First-principles data

Within scalar-relativistic r2SCAN, an isolated system of one neutral helium atom and one neutral krypton atom (lowest electronic state found) is found to have an energy of the highest occupied orbital at an internuclear distance of 0.7 Å of -3.22 eV, an energy of the highest occupied orbital at an internuclear distance of 0.8 Å of -3.07 eV, an energy of the highest occupied orbital at an internuclear distance of 0.9 Å of -2.77 eV, an energy of the highest occupied orbital at an internuclear distance of 1 Å of -2.10 eV, an energy of the highest occupied orbital at an internuclear distance of 1.1 Å of -2.89 eV and an energy of the highest occupied orbital at an internuclear distance of 1.2 Å of -3.80 eV.
an isolated system of one neutral silicon atom and one neutral manganese atom (lowest electronic state found) was studied in scalar-relativistic r2SCAN, where its energy of the highest occupied orbital at an internuclear distance of 0.15 Å equals -4.14 eV, its energy of the highest occupied orbital at an internuclear distance of 0.2 Å equals -3.95 eV, its energy of the highest occupied orbital at an internuclear distance of 0.25 Å equals -3.40 eV, its energy of the highest occupied orbital at an internuclear distance of 0.3 Å equals -5.80 eV, its energy of the highest occupied orbital at an internuclear distance of 0.35 Å equals -5.60 eV and its energy of the highest occupied orbital at an internuclear distance of 0.4 Å equals -5.45 eV.
Within scalar-relativistic r2SCAN, an isolated pair of neutral Fe and Ir atoms (lowest electronic state found) is found to have an energy of the highest occupied orbital at an internuclear distance of 0.7 Å of -4.78 eV, an energy of the highest occupied orbital at an internuclear distance of 0.8 Å of -4.57 eV, an energy of the highest occupied orbital at an internuclear distance of 0.9 Å of -4.50 eV, an energy of the highest occupied orbital at an internuclear distance of 1 Å of -4.40 eV, an energy of the highest occupied orbital at an internuclear distance of 1.1 Å of -3.69 eV and an energy of the highest occupied orbital at an internuclear distance of 1.2 Å of -3.76 eV.
Within scalar-relativistic r2SCAN, an isolated system of one neutral sodium atom and one neutral platinum atom (lowest electronic state found) is found to have an energy of the highest occupied orbital at an internuclear distance of 0.6 Å of -5.39 eV, an energy of the highest occupied orbital at an internuclear distance of 0.7 Å of -4.93 eV, an energy of the highest occupied orbital at an internuclear distance of 0.8 Å of -4.29 eV, an energy of the highest occupied orbital at an internuclear distance of 0.9 Å of -3.27 eV, an energy of the highest occupied orbital at an internuclear distance of 1 Å of -2.93 eV and an energy of the highest occupied orbital at an internuclear distance of 1.1 Å of -2.82 eV.
Within scalar-relativistic r2SCAN, an isolated system of one neutral chlorine atom and one neutral platinum atom (lowest electronic state found) is found to have an energy of the highest occupied orbital at an internuclear distance of 0.7 Å of -3.19 eV, an energy of the highest occupied orbital at an internuclear distance of 0.8 Å of -5.90 eV, an energy of the highest occupied orbital at an internuclear distance of 0.9 Å of -6.30 eV, an energy of the highest occupied orbital at an internuclear distance of 1 Å of -5.80 eV, an energy of the highest occupied orbital at an internuclear distance of 1.1 Å of -5.40 eV and an energy of the highest occupied orbital at an internuclear distance of 1.2 Å of -5.19 eV.
an isolated system of one neutral aluminum atom and one neutral xenon atom (lowest electronic state found) was studied in scalar-relativistic r2SCAN, where its energy of the highest occupied orbital at an internuclear distance of 1.2 Å equals -2.64 eV, its energy of the highest occupied orbital at an internuclear distance of 1.3 Å equals -2.60 eV, its energy of the highest occupied orbital at an internuclear distance of 1.4 Å equals -2.61 eV, its energy of the highest occupied orbital at an internuclear distance of 1.5 Å equals -2.63 eV, its energy of the highest occupied orbital at an internuclear distance of 1.6 Å equals -2.67 eV and its energy of the highest occupied orbital at an internuclear distance of 1.8 Å equals -2.74 eV.
an isolated system of one neutral zinc atom and one neutral lead atom (lowest electronic state found) was studied in scalar-relativistic r2SCAN, where its energy of the highest occupied orbital at an internuclear distance of 2.4 Å equals -4.44 eV.
an isolated system of one neutral sulfur atom and one neutral argon atom (lowest electronic state found) was studied in scalar-relativistic r2SCAN, where its energy of the highest occupied orbital at an internuclear distance of 1.6 Å equals -5.39 eV, its energy of the highest occupied orbital at an internuclear distance of 1.8 Å equals -5.63 eV, its energy of the highest occupied orbital at an internuclear distance of 2 Å equals -5.81 eV, its energy of the highest occupied orbital at an internuclear distance of 2.2 Å equals -6.00 eV, its energy of the highest occupied orbital at an internuclear distance of 2.4 Å equals -5.99 eV and its energy of the highest occupied orbital at an internuclear distance of 2.6 Å equals -6.11 eV.
Within scalar-relativistic r2SCAN, an isolated system of one neutral silicon atom and one neutral chromium atom (lowest electronic state found) is found to have an energy of the highest occupied orbital at an internuclear distance of 1.6 Å of -4.59 eV, an energy of the highest occupied orbital at an internuclear distance of 1.8 Å of -4.85 eV and an energy of the highest occupied orbital at an internuclear distance of 2 Å of -4.60 eV.
an isolated system of one neutral fluorine atom and one neutral tellurium atom (lowest electronic state found) was studied in scalar-relativistic r2SCAN, where its energy of the highest occupied orbital at an internuclear distance of 1.8 Å equals -5.42 eV.
Within scalar-relativistic r2SCAN, an isolated pair of neutral Co and Se atoms (lowest electronic state found) is found to have an energy of the highest occupied orbital at an internuclear distance of 2 Å of -5.58 eV.
an isolated system of one neutral neon atom and one neutral platinum atom (lowest electronic state found) was studied in scalar-relativistic r2SCAN, where its energy of the highest occupied orbital at an internuclear distance of 1.2 Å equals -4.55 eV, its energy of the highest occupied orbital at an internuclear distance of 1.3 Å equals -5.09 eV, its energy of the highest occupied orbital at an internuclear distance of 1.4 Å equals -5.46 eV, its energy of the highest occupied orbital at an internuclear distance of 1.5 Å equals -5.43 eV, its energy of the highest occupied orbital at an internuclear distance of 1.6 Å equals -5.24 eV and its energy of the highest occupied orbital at an internuclear distance of 1.8 Å equals -4.90 eV.
an isolated system of one neutral neon atom and one neutral aluminum atom (lowest electronic state found) was studied in scalar-relativistic r2SCAN (remark: the basis may hold a barely bound electron too tightly), where its energy of the highest occupied orbital at an internuclear distance of 0.125 Å equals -0.88 eV.
Within scalar-relativistic r2SCAN, an isolated pair of neutral Ar and Hg atoms (lowest electronic state found) is found to have an energy of the highest occupied orbital at an internuclear distance of 3.5 Å of -6.93 eV.
an isolated pair of neutral Cr and Cs atoms (lowest electronic state found) was studied in scalar-relativistic r2SCAN, where its energy of the highest occupied orbital at an internuclear distance of 2.2 Å equals -2.89 eV, its energy of the highest occupied orbital at an internuclear distance of 2.4 Å equals -2.76 eV, its energy of the highest occupied orbital at an internuclear distance of 2.6 Å equals -2.69 eV, its energy of the highest occupied orbital at an internuclear distance of 2.8 Å equals -2.64 eV and its energy of the highest occupied orbital at an internuclear distance of 3 Å equals -2.62 eV.
Within scalar-relativistic r2SCAN, an isolated pair of neutral C and Rh atoms (lowest electronic state found) is found to have an energy of the highest occupied orbital at an internuclear distance of 0.15 Å of -5.10 eV, an energy of the highest occupied orbital at an internuclear distance of 0.2 Å of -3.45 eV, an energy of the highest occupied orbital at an internuclear distance of 0.25 Å of -3.02 eV, an energy of the highest occupied orbital at an internuclear distance of 0.3 Å of -2.99 eV, an energy of the highest occupied orbital at an internuclear distance of 0.35 Å of -3.17 eV and an energy of the highest occupied orbital at an internuclear distance of 0.4 Å of -3.34 eV.
an isolated pair of neutral Ga and As atoms (lowest electronic state found) was studied in scalar-relativistic r2SCAN, where its energy of the highest occupied orbital at an internuclear distance of 1.2 Å equals -7.18 eV, its energy of the highest occupied orbital at an internuclear distance of 1.3 Å equals -6.89 eV, its energy of the highest occupied orbital at an internuclear distance of 1.4 Å equals -6.62 eV, its energy of the highest occupied orbital at an internuclear distance of 1.5 Å equals -6.38 eV, its energy of the highest occupied orbital at an internuclear distance of 1.6 Å equals -6.16 eV and its energy of the highest occupied orbital at an internuclear distance of 1.8 Å equals -5.78 eV.
Within scalar-relativistic r2SCAN, an isolated system of one neutral tin atom and one neutral platinum atom (lowest electronic state found) is found to have an energy of the highest occupied orbital at an internuclear distance of 0.4 Å of -5.79 eV, an energy of the highest occupied orbital at an internuclear distance of 0.45 Å of -5.91 eV, an energy of the highest occupied orbital at an internuclear distance of 0.5 Å of -5.52 eV, an energy of the highest occupied orbital at an internuclear distance of 0.6 Å of -2.12 eV, an energy of the highest occupied orbital at an internuclear distance of 0.7 Å of -3.40 eV and an energy of the highest occupied orbital at an internuclear distance of 0.8 Å of -4.37 eV.
an isolated system of one neutral gallium atom and one neutral krypton atom (lowest electronic state found) was studied in scalar-relativistic r2SCAN, where its energy of the highest occupied orbital at an internuclear distance of 0.6 Å equals -3.45 eV, its energy of the highest occupied orbital at an internuclear distance of 0.7 Å equals -2.37 eV, its energy of the highest occupied orbital at an internuclear distance of 0.8 Å equals -2.27 eV, its energy of the highest occupied orbital at an internuclear distance of 0.9 Å equals -2.26 eV, its energy of the highest occupied orbital at an internuclear distance of 1 Å equals -2.29 eV and its energy of the highest occupied orbital at an internuclear distance of 1.1 Å equals -2.33 eV.
Within scalar-relativistic r2SCAN, an isolated system of one neutral potassium atom and one neutral germanium atom (lowest electronic state found) is found to have an energy of the highest occupied orbital at an internuclear distance of 1.8 Å of -2.81 eV, an energy of the highest occupied orbital at an internuclear distance of 2 Å of -2.73 eV, an energy of the highest occupied orbital at an internuclear distance of 2.2 Å of -3.07 eV, an energy of the highest occupied orbital at an internuclear distance of 2.4 Å of -3.27 eV and an energy of the highest occupied orbital at an internuclear distance of 2.6 Å of -3.41 eV.
Within scalar-relativistic r2SCAN, an isolated system of one neutral nitrogen atom and one neutral antimony atom (lowest electronic state found) is found to have an energy of the highest occupied orbital at an internuclear distance of 1.6 Å of -6.62 eV and an energy of the highest occupied orbital at an internuclear distance of 1.8 Å of -6.98 eV.
an isolated pair of neutral Ga and Rb atoms (lowest electronic state found) was studied in scalar-relativistic r2SCAN, where its energy of the highest occupied orbital at an internuclear distance of 2 Å equals -2.81 eV, its energy of the highest occupied orbital at an internuclear distance of 2.2 Å equals -2.69 eV, its energy of the highest occupied orbital at an internuclear distance of 2.4 Å equals -2.59 eV, its energy of the highest occupied orbital at an internuclear distance of 2.6 Å equals -2.50 eV and its energy of the highest occupied orbital at an internuclear distance of 2.8 Å equals -2.40 eV.
Within scalar-relativistic r2SCAN, an isolated pair of neutral Mg and Hf atoms (lowest electronic state found) is found to have an energy of the highest occupied orbital at an internuclear distance of 0.6 Å of -3.44 eV, an energy of the highest occupied orbital at an internuclear distance of 0.7 Å of -4.52 eV, an energy of the highest occupied orbital at an internuclear distance of 0.8 Å of -3.99 eV, an energy of the highest occupied orbital at an internuclear distance of 0.9 Å of -3.20 eV, an energy of the highest occupied orbital at an internuclear distance of 1 Å of -3.51 eV and an energy of the highest occupied orbital at an internuclear distance of 1.1 Å of -3.62 eV.
an isolated system of one neutral beryllium atom and one neutral ruthenium atom (lowest electronic state found) was studied in scalar-relativistic r2SCAN, where its energy of the highest occupied orbital at an internuclear distance of 0.4 Å equals -5.58 eV, its energy of the highest occupied orbital at an internuclear distance of 0.45 Å equals -5.26 eV, its energy of the highest occupied orbital at an internuclear distance of 0.5 Å equals -4.98 eV, its energy of the highest occupied orbital at an internuclear distance of 0.6 Å equals -4.63 eV, its energy of the highest occupied orbital at an internuclear distance of 0.7 Å equals -4.39 eV and its energy of the highest occupied orbital at an internuclear distance of 0.8 Å equals -4.16 eV.